[hybrid DFT (HSE06)] Cs2KCu2Br6 (C2/m): calculated energy band gap = 0.0 eV